ordered Sn0.5Ge0.5(0001) (R-3m), 21.2 Å thick hydrogen-passivated film
functional: MACE-MPA-0 (machine-learned potential)
surface energy γ relative to the bulk crystal and gas-phase H2: 0.306 J/m2